## Ag2SnSe2S (space group Cmc2_1, #36)
GW (G₀W₀@HSE06) results
quasiparticle weight at valence top: 0.76
quasiparticle weight at conduction bottom: 0.79

## CuZn2GaTe4 (space group I-42m, #121)
GW (G₀W₀@r2SCAN) results
quasiparticle weight at valence top: 0.75
quasiparticle weight at conduction bottom: 0.79

## La3Cu3Sb4 (space group I-43d, #220)
GW (G₀W₀@r2SCAN) results
quasiparticle weight at valence top: 0.76
quasiparticle weight at conduction bottom: 0.76

## CuInSnSe4 (space group I-4)
GW (G₀W₀@r2SCAN) results
quasiparticle weight at valence top: 0.69
quasiparticle weight at conduction bottom: 0.76